Task: estimate the PBEsol ΔSCF on HSE06 geometries result for a Si atom (bonded to 1 O at 1.66 Å, 2 Si at 2.36 to 2.60 Å and 1 Ge at 2.40 Å; 1.4 Å from the defect's centre; 0.8 Å into the Si0.75Ge0.25 from the interface) at an O vacancy (charge 0; 0.3 Å into the Si0.75Ge0.25 from the interface) in a stack of SiO₂/Si₀.₇₅Ge₀.₂₅(001) strained to Si (remark: atoms' shifts narrowly missed their lab check; one small model of the interface; the alloy is an ordered stand-in; the frozen core made Si's shifts 12% too large in test molecules).
Answer: core-level Si 2p binding-energy shift (relative to the same atom without the defect) -0.57 eV, initial-state part of the Si 2p shift (relative to the same atom without the defect) -0.09 eV and final-state (screening) part of the Si 2p shift (relative to the same atom without the defect) -0.48 eV

Task: estimate the binary-encounter-Bethe (BEB) theory on Hartree-Fock orbitals with an ωB97M-V threshold result for gaseous Ga(OiPr) (name: isopropoxogallium) (remark: not checked against measurements).
Answer: total electron-impact ionization cross section at 70 eV 12.4 Å², total electron-impact ionization cross section at 100 eV 12.2 Å², total electron-impact ionization cross section at 200 eV 9.97 Å², total electron-impact ionization cross section at 500 eV 6.10 Å² and total electron-impact ionization cross section at 1000 eV 3.80 Å²

Q: What does r2SCAN meta-GGA give for a Zn atom (bonded to 4 O; 3.81 Å from the defect) at an O vacancy (charge 0; the missing O was bonded to 1 In, 1 Ga and 2 Zn; nearest metals Zn at 1.4 Å, Zn at 1.7 Å, In at 2.3 Å, Ga at 2.7 Å and Ga at 3.1 Å) in a-InGaZnO₄ (cooling rate 3 K/ps) (remark: such values missed their lab check; a learned potential made the glass; includes a lasting rearrangement of the glass)?
A: The quadrupole coupling C_Q of ⁶⁷Zn is 24.9 MHz and the field-gradient asymmetry η is 0.27.

Task: estimate the scalar-relativistic ωB97M-V result for an isolated pair of neutral Ca and Ga atoms (lowest electronic state found, head-on collision, by centre-of-mass energy) (remark: not checked against measurements).
Answer: distance of closest approach (at 1 eV) 2.288 Å, distance of closest approach (at 3 eV) 1.989 Å, distance of closest approach (at 10 eV) 1.625 Å, distance of closest approach (at 30 eV) 1.304 Å, distance of closest approach (at 100 eV) 0.998 Å and distance of closest approach (at 300 eV) 0.737 Å

Q: What does r²SCAN+rVV10 give for SiF₂ on unpassivated NiAl(110) (associative (non-dissociative) adsorption at 1.08 nm⁻²) (remark: this method missed its lab check)?
A: The adsorption energy (negative if bound) is -2.54 eV.

Task: estimate the harmonic transition-state theory on optB88-vdW//rev-vdW-DF2 result for the reaction Ru(acac)* → Ru(CH3C(O)CC(CH3)O)* + H* on Al-terminated RuAl(100) (acac: acetylacetonate) (remark: the same calculation in rev-vdW-DF2 missed its lab check on barriers; the barrier may be too low, as DFT didn't follow the whole path).
Answer: log10 of the forward rate constant in s⁻¹ (200 °C) 0.4, log10 of the forward rate constant in s⁻¹ (300 °C) 2.6, log10 of the forward rate constant in s⁻¹ (400 °C) 4.2 and log10 of the backward rate constant in s⁻¹ (300 °C, per site at unit coverages) 7.0

Task: estimate the DFT (PBEsol) result for wurtzite Al₀.₆₇Sc₀.₃₃N in which Zn replaces 6.25% of the cations and 2.08% of the N sites are left vacant for charge compensation (unstressed, disorder represented by a single Al₂₉Sc₁₆Zn₃N₄₇ quasirandom cell) (remark: not checked against measurements).
Answer: lattice constant a 3.281 Å and lattice constant c 4.988 Å

Task: estimate the HSE06 hybrid DFT result for a vacancy of Sn in rutile SnO2 (P42/mnm) (charge -2, spin 1, about Ci symmetry, nucleus: Sn with 6 O at 1.93 to 2.12 Å, 2.1 Å from the atom with the most spin, mean of 2 alike) (remark: this charge is never the stable one; the isotropic part lacks core polarization).
Answer: principal ¹¹⁹Sn hyperfine value (smallest in size) 76.2 MHz, principal ¹¹⁹Sn hyperfine value (middle in size) 77.2 MHz and principal ¹¹⁹Sn hyperfine value (largest in size) 86.1 MHz

Task: estimate the ωB97X-D3(BJ) result for gaseous RuCl(CO)4⁺ (singlet, cation of: tetracarbonylchlororuthenium).
Answer: zero-point energy 0.977 eV

Q: What does LAK on r²SCAN geometries give for a Zn atom (bonded to 4 O; 2.51 Å from the defect) at interstitial H (charge +1; as a hydroxyl; nearest metals Zn at 2.5 Å, Zn at 2.6 Å, In at 2.6 Å, In at 2.6 Å and Zn at 2.8 Å) in non-crystalline In-Zn oxide of metal composition In:Zn = 1:2 (remark: such values missed their lab check; a learned potential made the glass)?
A: The quadrupole coupling C_Q of ⁶⁷Zn is 29.0 MHz.

Task: estimate the HSE06 hybrid DFT result for Re_{Zr} in baddeleyite (zirconium dioxide) (N↑ − N↓ equivalent to 3 μB at q = 0 and 2 μB at q = -1) (remark: the host also self-traps holes; such energies were too low in their lab check).
Answer: vertical emission energy if radiative (hole capture at charge -1) 3.83 eV

Q: What does B3LYP-D4/C-PCM give for the third transition state in the aqueous cleavage of the Si-Ge bond of SiH2(GeH3)-GeH3 (a cluster model of SiGe) by F⁻ with NH4⁺ (3 further explicit waters, etchant at 1 mol/L, its parts already together, direct path with no adduct; at this point: H transfer)?
A: The Si-Ge distance (bond to the leaving group) is 4.326 Å and the magnitude of the imaginary frequency is 1093 cm-1.

Task: estimate the HSE06 on r²SCAN+rVV10 geometries result for polar orthorhombic (Pca21) HfO2 with Ce on 6.25% of the cation sites (stress-free, one quasi-random Hf30Ce2O64 cell, lowest unconstrained path found for polarization reversal in 32 formula units).
Answer: theoretical band gap (at the transition state) 3.9 eV

Q: What does PBE0-D3(BJ)//ωB97X-D3(BJ) give for the dissociative attachment process e + IF₅ → F⁻ + IF₄ in the gas phase (remark: not checked against measurements)?
A: The thermochemical threshold energy at 0 K is 0.38 eV.

Q: What does PBEsol ΔSCF on HSE06 geometries give for an Al atom (bonded to 5 O at 1.80 to 2.10 Å; 4.1 Å from the defect's centre; 3.1 Å into the amorphous Al2O3 from the interface) at an O vacancy with added 2 H (charge +4; 0.3 Å into the amorphous InGaZn4O7 from the interface) in a stack of non-crystalline Al₂O₃ layer over a non-crystalline InGaZn₄O₇ underlayer (remark: atoms' shifts narrowly missed their lab check; one small model of the interface; includes a wider rearrangement of the stack; atoms move off their sites; the passivant doesn't stay bonded at the defect; the frozen core made Al's shifts 12% off in test molecules)?
A: The core-level Al 2p binding-energy shift (relative to the same atom without the defect) is 1.67 eV, the initial-state part of the Al 2p shift (relative to the same atom without the defect) is 1.67 eV and the final-state (screening) part of the Al 2p shift (relative to the same atom without the defect) is 0.00 eV.

Task: estimate the r²SCAN+rVV10//rev-vdW-DF2 result for the reaction Al(CH3)3* + MoO2I2* → Al(CH3)3I* + MoO2I* on Mo(110) (remark: this method puts whole depositions too far uphill; an adsorbate has partly split; a pose with a barely broken bond is lower; a bond is so stretched that an adsorbate may be little more than its pieces).
Answer: reaction energy (each species adsorbed separately) 1.06 eV

Task: estimate the r2SCAN meta-GGA result for AgSbTe₂ (silver antimony telluride) (P4/mmm, tetragonal) (after r2SCAN structural relaxation) (remark: without dispersion, so weakly bound layers or chains may lie too far apart; the lattice has imaginary phonons at 295 K in one or more functionals).
Answer: product ρλ of resistivity and mean free path (constant mean free path, along a) 17.6 ×10⁻¹⁶ Ω m², product ρλ of resistivity and mean free path (constant mean free path, along c) 24.3 ×10⁻¹⁶ Ω m² and product ρλ of resistivity and mean free path (constant mean free path, from the conductivity's mean over directions) 19.3 ×10⁻¹⁶ Ω m²

Q: What does harmonic transition-state theory on optB88-vdW//rev-vdW-DF2 give for the reaction Mo(NH2)F2* + H* → Mo(NH2)F* + HF* on Mo/N-terminated β-Mo2N(001) (remark: the same calculation in rev-vdW-DF2 missed its lab check on barriers)?
A: The log10 of the forward rate constant in s⁻¹ (200 °C, per site at unit coverages) is -3.6, the log10 of the forward rate constant in s⁻¹ (300 °C, per site at unit coverages) is -0.7, the log10 of the forward rate constant in s⁻¹ (400 °C, per site at unit coverages) is 1.4 and the log10 of the backward rate constant in s⁻¹ (300 °C, per site at unit coverages) is 11.6.

Task: estimate the r2SCAN meta-GGA result for Mgᵢ in Ge (germanium) (q = +2).
Answer: distance from Mg to Ge (the 4 nearest Ge) 2.60 Å, stretching force constant between Mg and Ge (the 4 nearest Ge) 4.1 eV/Å², distance from Mg to Ge (the 5th to 10th nearest Ge) 2.90 Å and stretching force constant between Mg and Ge (the 5th to 10th nearest Ge) 1.6 eV/Å²

Task: estimate the B2GP-PLYP-D3(BJ)//ωB97X-D3(BJ) result for dissociative electron attachment to gas-phase GeFI₃ yielding GeI₃⁻ + F (remark: not checked against measurements).
Answer: thermochemical threshold energy at 0 K 1.06 eV

Task: estimate the transition-state theory with Eckart tunneling on PBE0-D3(BJ)//ωB97X-D3(BJ) (ωB97X-V for some structures) result for the gas-phase reaction MoOF4 + cyclo[NHSiH2NHSiH2] → MoO(cyclo[NSiH2NHSiH2])F3 + HF (second reactant: a molecular model of a silazane ring of two Si; surface modeled: silicon nitride) (remark: not checked against measurements; a structure keeps a stray imaginary mode).
Answer: log10 of the rate constant in cm³ molecule⁻¹ s⁻¹ (100 °C, high-pressure limit) -16.8, log10 of the rate constant in cm³ molecule⁻¹ s⁻¹ (200 °C, high-pressure limit) -16.4, log10 of the rate constant in cm³ molecule⁻¹ s⁻¹ (300 °C, high-pressure limit) -16.1 and log10 of the rate constant in cm³ molecule⁻¹ s⁻¹ (400 °C, high-pressure limit) -15.9

Q: What does r2SCAN meta-GGA give for polar orthorhombic (Pca21) ZrO2 with Ti on 6.25% of the cation sites ((001) film at -1% biaxial strain, one quasi-random Zr30Ti2O64 cell, single domain, axis 1 the long one and 3 along the polarization as counted from fluorite) (remark: not checked against measurements)?
A: The piezoelectric constant e33 is -1.60 C/m², the piezoelectric constant e31 is -2.53 C/m², the piezoelectric constant e32 is -2.47 C/m², the piezoelectric constant e15 is -0.40 C/m² and the piezoelectric constant e24 is 0.75 C/m².

Q: What does ωB97M-V//ωB97X-D3(BJ) give for the gas-phase dissociation SiMe3(OPh) → SiMe2(OPh) + CH3 (remark: not checked against measurements)?
A: The bond dissociation energy at 0 K is 4.08 eV.

Q: What does r²SCAN+rVV10 give for AlMe3 adsorbed on α-cristobalite SiO2(101) with 4.9 Si-CH3 per nm² (associative (non-dissociative) adsorption at 0.61 nm⁻²) (remark: not checked against measurements)?
A: The adsorption energy (against half a free Al2Me6 molecule) is 0.14 eV.

Q: What does r2SCAN meta-GGA give for a freestanding (111) thin film (t = 3.08 nm) of Rh (rhodium metal) (Fm3̄m, cubic) (14 monolayers, 300 K, transport along [101̄], projected onto atomic spheres) (remark: magnetic here, unlike the bulk, perhaps spuriously; functionals differ widely on its moments)?
A: The share of the ballistic conductance (layer 1 from the top) is 7.9 %, the share of the ballistic conductance (layer 2 from the top) is 7.6 %, the share of the ballistic conductance (layer 3 from the top) is 6.5 %, the share of the ballistic conductance (layer 4 from the top) is 6.8 %, the share of the ballistic conductance (layer 5 from the top) is 7.1 % and the share of the ballistic conductance (layer 6 from the top) is 7.1 %.

Q: What does rev-vdW-DF2 give for a single MoS₂ layer on BcB sites between two WS₂ layers on AbA sites (site letters run upward, cations lowercase and anions uppercase, layers constrained to equal in-plane lattice constants) (remark: not checked against measurements)?
A: The spacing between the facing atomic planes of layers 1 and 2 (from the bottom) is 3.030 Å and the spacing between the facing atomic planes of layers 2 and 3 (from the bottom) is 3.030 Å.

Q: What does HSE06 hybrid DFT give for In_{Si} in Si (silicon) (charge 0, spin 1/2, about Cs symmetry, nucleus: Si with 4 Si at 2.33 to 2.36 Å, 2.33 Å from the atom with the most spin) (remark: the cell is far too small for this state; the isotropic part lacks core polarization)?
A: The principal ²⁹Si hyperfine value (smallest in size) is -0.29 MHz, the principal ²⁹Si hyperfine value (middle in size) is 6.60 MHz and the principal ²⁹Si hyperfine value (largest in size) is 7.30 MHz.

Q: What does r2SCAN meta-GGA give for crystalline InGaZnO₄ (R3m) at a substitutional Al doping level of 1.4×10²¹/cm³ (Zn-site fraction 11.1%) (non-SOC calculation, crystal with distinct Ga and Zn layers, ordered array of charge-neutral dopants, undoped lattice constants from r2SCAN) (remark: not checked against measurements)?
A: The shift of the valence band edge on doping (aligned at the host's cores) is -0.142 eV, the spectral weight kept by the valence band edge is 77 %, the share of the valence band edge on Al is 0.1 %, the shift of the conduction band edge on doping (aligned at the host's cores) is -0.048 eV, the spectral weight kept by the conduction band edge is 100 % and the share of the conduction band edge on Al is 0.7 %.

Task: estimate the scalar-relativistic LDA result for an isolated pair of neutral S and Fe atoms (lowest electronic state found, spin-unrestricted) (remark: unlike r2SCAN's).
Answer: net number of unpaired spins (1.1 Å apart) 2, net number of unpaired spins (1.2 Å apart) 0.00, net number of unpaired spins (1.3 Å apart) 0.00 and net number of unpaired spins (1.4 Å apart) 2

Task: estimate the rev-vdW-DF2 result for the elementary step CH₂NC* + * → CHNC* + H* on Ir(111) (remark: this method missed its lab check).
Answer: activation barrier from the adsorbed reactant 0.89 eV

Task: estimate the r²SCAN+rVV10//rev-vdW-DF2 result for the reaction Ta((CH3)3CN)(N(CH3)2)(NH)* → Ta((CH3)3CN)(HN(CH3)2)N* on N-terminated ε-TaN(10-11) (remark: the same calculation in rev-vdW-DF2 missed its lab check).
Answer: activation barrier from the adsorbed reactant 1.68 eV

Q: What does rev-vdW-DF2 give for a 3-layer stack of WSi2N4 in AbBcBbA BcCaCcB CbBaBbC stacking (sites labeled bottom to top, uppercase for anions and lowercase for cations) (remark: not checked against measurements)?
A: The mean electrostatic potential at layer 2's atoms minus layer 1's (from the bottom) is 141.4 mV and the mean electrostatic potential at layer 3's atoms minus layer 2's (from the bottom) is -0.6 mV.